Calculated properties

a mean-field microkinetic model on optB88-vdW//rev-vdW-DF2 (worse than guessing on published processes) run on thermal ALD of Ru on Ru(10-15) from RuCp2, then O2, then H2, doses: 10 Pa for 2 s then 100 Pa for 10 s then 100 Pa for 10 s, with 5 s purges (remark: this model missed its lab check; every site acts as a step edge in the model; the precursor already loosens a ligand as it lands; the model has no sink for the precursor's carbon, so any that stays limits growth; self-limited growth) finished: net Ru growth per cycle at 200 °C = 1.7 atoms/nm², net Ru growth per cycle at 300 °C = 1.7 atoms/nm², net Ru growth per cycle at 400 °C = 1.6 atoms/nm²